{"compound": "FeP₂O₆", "space_group": "C2/c, #15", "method": "r²SCAN+U", "electron density of states mass [m_e]": 14, "effective density of conduction states at 300 K [per cm³]": 1.3e+21, "distance to the next conduction band of its spin [eV]": 0.00, "hole mass [m_e]": 20, "hole density of states mass [m_e]": 13, "effective density of valence states at 300 K [per cm³]": 1.2e+21}